compound & space group & case & theory & remark & result \\
\hline
H3O⁺-promoted hydrolysis in water of the Ge-O bond in GeF3-OSi(OH)3, a cluster model of germanium silicate & - & microsolvated by 3 extra waters, 1 mol/L etchant, associative route & ωB97M-V/SMD//B3LYP-D4 & this method missed its lab check & free energy of the fourth TS referenced to the isolated reactants, Ge-O breaking, 2 H transferred, T = 25 °C 27.5 kJ/mol; G(product complex) − G(separated reactants) at 25 °C -6.1 kJ/mol \\
cubic SrTiO3 & #221 & vanadium dopant on a Sr site & DFT-r2SCAN & - & nearest-neighbour distance dNN of V (neighbour: O), charge +3 1.75 Å; off-centre displacement of the V atom at charge +3 0.98 Å; nearest-neighbour distance dNN of V (neighbour: O), charge +2 1.78 Å; off-centre displacement of the V atom at charge +2 1.07 Å; nearest-neighbour distance dNN of V (neighbour: O), charge +1 1.98 Å; off-centre displacement of the V atom at charge +1 0.92 Å \\
gas-phase dissociation YCp2(SiH3) → YCp(SiH3) + Cp & - & - & PBE0-D3(BJ)//ωB97X-D3(BJ) & not checked against measurements & energy required to break the bond at T = 0 K 4.62 eV \\
metal-insulator-metal stack (amorphous SiO2, W(110) electrodes, O excess of 1.8 atoms/nm²) & - & O atom (bonded to 2 Si at 1.63 Å and 1 La at 2.71 Å; bonded to the added La; 4.5 Å into the amorphous SiO2 from the electrode's outer plane) at La on Si's site (3.0 Å into the amorphous SiO2 from the electrode's outer plane) in a stack & r²SCAN ΔSCF & atoms' shifts narrowly missed their lab check; one small model of the interface; the stack has a lower, rebuilt form; includes a wider rearrangement of the stack; atoms move off their sites; the shift's zero is unsure by a few tenths of an eV & O 1s binding energy minus its average over sites 3 to 5.5 Å from the metal in amorphous SiO2 without the defect 0.88 eV \\
RhAl & Pm-3m & Au migration by the vacancy mechanism, on Al's site, paired with a vacancy of Al, rich limits set by the pure elements or spontaneous vacancies, ignoring other compounds & optB86b-vdW on r²SCAN geometries & the same calculation in r2SCAN missed its lab check; diffusion in real samples may be far faster & Ea for diffusion, equilibrium cv, Rh-rich 2.58 eV; Ea for diffusion, equilibrium cv, Al-rich 4.31 eV \\
InGaZnO4 & #10 & Re dopant on a Ga site, Ga and Zn ordered in rows, charge +1, spin 3/2, about C1 symmetry, nucleus: O with 1 Ga at 1.87 Å, 1 Re at 1.99 Å and 1 Zn at 2.08 Å, 1.99 Å from the atom with the most spin & DD-PBE0 on HSE06 geometries & - & ¹⁷O hyperfine coupling (Axx + Ayy + Azz)/3 -22.2 MHz; anisotropic ¹⁷O hyperfine coupling constant b (A∥ = a + 2b) 4.08 MHz; ¹⁷O quadrupolar coupling constant CQ 5.19 MHz; Voronoi atomic spin population ρ 0.146 electrons \\
am-Ga2O3 & - & Ga atom (neighbours O at 1.87, 1.88, 1.93, 1.94 and 2.11 Å; nearest metal Ga at 2.85 Å; 3.89 Å from the defect) at an O vacancy holding one H (charge 0; as H on metal; the missing O was bonded to 3 Ga; nearest metals Ga at 1.6 Å, Ga at 1.8 Å, Ga at 2.3 Å, Ga at 3.3 Å and Ga at 3.7 Å) & LAK on r²SCAN geometries & a learned potential made the glass; this form is never the stable one in HSE06 & local s spin magnetization inside the PAW sphere 0.003 electrons; p component of the local spin magnetization in the PAW sphere 0.001 electrons; local d spin magnetization in the PAW sphere 0.001 electrons \\
W replacing Ru at the coincidence heterointerface of RuAl(110) and the Ti-terminated (111) face of TiN & - & one solute atom per 1.64 nm², with TiN strained 1.7% and -1.2% to fit a 13:21 surface-cell match at 11.3° rotation & DFT-PBEsol & not checked against measurements; an idealized interface, with no sites tried inside the TiN & minimum segregation energy over all sites, relative to a substitutional site in bulk RuAl (negative if bound) -0.02 eV \\
adsorbed TaI5 on the silicon-terminated (10-12) surface of TaSi2 already bearing 6.5 CH3 per square nanometer & - & cell cross-section 1.53 nm^2 & RPBE//rev-vdW-DF2 & the same calculation in rev-vdW-DF2 missed its lab check on clean surfaces; the surface itself rearranges; an adsorbed state may be short-lived; the clean surface was searched harder than the layer; it binds differently on the clean surface & ΔΔE_ads vs. clean surface (positive = weaker binding) 1.08 eV \\
a single Ag adatom at a close-packed step of Pt(100) & - & - & transition-state theory on r²SCAN+rVV10 & this method missed its lab check on barriers; the program warned about an electronic state & k_hop,down per path (T = 25 °C) 16 s⁻¹; k_hop,down per path (T = 100 °C) 2800 s⁻¹; k_hop,down per path (T = 250 °C) 1e+06 s⁻¹; k_hop,down per path (T = 400 °C) 2.7e+07 s⁻¹ \\
adsorbate-free Mo(110) & - & Si atom (in C2H6NSi; bonded to N, and to 3 Mo of the surface) of reacted SiH3(NMe2) (split into C2H6NSi (on Mo) and 3 × H (on Mo)), 0.89 nm⁻² coverage & r²SCAN on r²SCAN+rVV10 geometries & other products may be lower & Q_Bader of Si (ground state) 0.66 e; final-state partial charge on Si from Bader analysis, including the charge of the core hole 0.14 e; Bader electron gain ΔN of the adsorbate in response to core ionization (overestimates the transferred charge) 1.36 \\
reaction AlH3(N(CH3)3)* → AlH2(N(CH3)3)* + H* on Al/Ni-terminated NiAl(110) precovered with 0.6 iPr-amd per nm² & - & 1.64 nm² cell, iPr-amd: N,N'-diisopropylacetamidinate & RPBE//rev-vdW-DF2 & - & energy barrier for the surface reaction from the adsorbed initial state 0.09 eV; energy of the activated complex relative to the reactant in the gas phase -0.87 eV \\
aqueous oxidation of the Si-Si bond of SiF3-SiH2CH3 (a cluster model of carbon-doped silicon) by HO2⁻ & - & stepwise oxidation mechanism, 3 additional explicit waters, etchant concentration 1 mol/L & r²SCAN-D4/SMD//B3LYP-D4 & this method missed its lab check; another path, with a much lower barrier, may be taken instead & largest free energy barrier at 25 °C measured from the reactants or any preceding minimum 19.1 kJ/mol; log10 of the Eyring rate constant per bond (s⁻¹) at 25 °C and 1 M etchant 9.4 \\
4H-SiC & P63mc & As on Si's site next to S on C's site, in its lowest form at each charge & DFT-HSE06 & the pair may not be bound; not checked against measurements & trace of the relaxation volume tensor for q = +3, EF at the VBM 11.7 Å^3; relaxation volume ΔV_rel of the +3 charge state, Fermi energy at the conduction band edge 12.8 Å^3; sensitivity of the defect formation energy to biaxial tensile strain in the (001) plane, charge state +3, electron chemical potential at the VBM -415 meV/%; lowest slope of formation energy vs. tensile strain among defect orientations, uniaxial stress along [100], charge +3, Fermi level at the valence band maximum -166 meV/%; max ∂E_form/∂ε for [100] uniaxial stress, tension positive, maximum taken over orientations, charge state q = +3, εF = VBM -163 meV/% \\
GaAs & #216 & As vacancy at the As core of the Frank partial of vacancy type, (111) stacking fault bounded by a 1/3⟨111⟩ partial running along ⟨110⟩, minimum-energy core found, linear defect density 1 per 16.0 Å & DFT-r2SCAN & this method missed its lab check in Si; includes the potential of a charged line, which depends on the cell; may include the metastable core's own relaxation & segregation energy to the dislocation with EF at VBM + 0.09 eV, sign chosen so that positive means attraction 2.93 eV; segregation energy to the dislocation with EF at VBM + 0.85 eV, sign chosen so that positive means attraction 2.79 eV \\
near-interface N dangling bond back-bonded to three Ga atoms in Al2SiO5/GaN(0001) & - & 1.0 Å into the GaN from interface 2, the N face, (000-1), of GaN against Al2SiO5, total charge 0, reaction: N-H → bare N + H on a nearby anion & HISS + transition-state theory with a kT/h prefactor & one path at one site in one model; not checked against measurements & log₁₀ of the forward reaction rate (s⁻¹) including zero-point energy at 125 °C -11.1; log₁₀ of the forward reaction rate (s⁻¹) including zero-point energy at 400 °C -1.0 \\